Calculated properties

crystal, symmetry, case, method, remark, result
a-InGaZnO (In:Ga:Zn = 2:1:1), -, "O atom (bonded to 2 In, 1 Ga and 1 Zn at 1.91 to 2.41 Å), no defects, quench #8", r2SCAN, such values missed their lab check; a learned potential made the glass, nuclear quadrupole coupling constant C_Q of ¹⁷O -1.92 MHz; quadrupole asymmetry parameter η 0.67
HfO2 (hafnium oxide), No. 29, "N_O–Sr_Hf, charge -1, at a 3-fold site of O, C1 symmetry, atom: the defect's N, with 1 O, 3 Hf and 1 Sr as neighbours", PBEsol at r2SCAN's lattice, -, highest local vibrational mode (LVM) frequency with only this atom allowed to move 694 cm⁻¹
aqueous Zr-O scission with HF as the etching species (Zr(OH)3-OZr(OH)3 cluster for ZrO2), -, "no extra explicit H2O, [etchant] = 1 M, pathway where the new group coordinates to the metal first", PBE0-D3(BJ)/SMD//B3LYP-D4, "this method missed its lab check; includes the metal's uptake of water; the metal may hold too few waters; forms with a further bridge, which can be much lower, were left out", ΔG_PC relative to isolated reactants (T = 25 °C) -24.7 kJ/mol
the reaction Si3H8* → SiH3SiH2* + SiH3* on Si-terminated Mo3Si(110) precovered with 14.8 F per nm², -, 1.35 nm² cell, rev-vdW-DF2, "this method missed its lab check on clean surfaces' barriers; the surface itself rearranges; the layer rearranges into a lower form than its reference; it may split as it lands; the layer has a lower arrangement that the search missed; counts from the reactant's rearranged layer; the top may be too high, as its layer is in a higher form than the reactant's; may include a further rebuilding of the surface; the barrier may be too low, as DFT didn't follow the whole path; an earlier saddle may be higher", "E_TS − E_IS, with the adsorbed reactant as initial state 3.03 eV"
LaF3(0001) facet, -, "ligand transfer F* + AlCl(CH3)2 → Cl* + AlF(CH3)2, which hands Cl to a top La atom (originally bonded to 9 F; already with 2 Cl in place of as many F), in-plane supercell area: 1.33 nm2", HSE06-D3(BJ)//r2SCAN+rVV10, not checked against measurements, "energy of adsorption before the reaction step (negative if bound) -1.97 eV; ΔE_r from isolated reactants to desorbed products -0.41 eV; reaction energy with products still adsorbed, relative to the separated reactants -2.42 eV; E_des(product) 2.01 eV"
the gas-phase oxidative addition RhH(PF3)3 + HCl → RhH2Cl(PF3)3, -, -, r2SCAN-D4//ωB97X-D3(BJ), the same calculation in ωB97M-V missed its lab check on transition metals' reaction enthalpies, ΔH_r(T = 298 K) -76.9 kJ/mol
first transition state along the H3PO4-mediated Si–O hydrolysis pathway of an aqueous SiH2(GeH3)-OH cluster representing SiGe, -, "3 further explicit waters, etchant at 1 mol/L, associative path; at this point: Si-O forms and H transfer", ωB97M-V/SMD//B3LYP-D4, -, Wiberg bond index (WBI) for the Si-O bond to the departing group 0.59; IAO atomic charge at the Si centre 0.85 e; net atomic charge of the leaving O from IAO population analysis -0.78 e; Wiberg bond index (WBI) for the incipient Si–O bond 0.12
Nb_4 cluster on the clean Ti-terminated TiN(111) surface, -, "most favorable adsorption geometry found, cluster unreacted with the surface", PBEsol, the same calculation in r2SCAN+rVV10 missed its lab check; includes a change of the slab's own moment; the slab's magnetism may be an artefact, "per-atom dissociation energy of the supported cluster into isolated adatoms 1.02 eV; adatom detachment energy (one atom, final state an isolated adatom) 1.49 eV; formation energy per metal atom (reference: bulk metal) 0.78 eV; binding energy relative to separate adsorbed clusters of 2 and 2 atoms (positive if bound) 0.88 eV"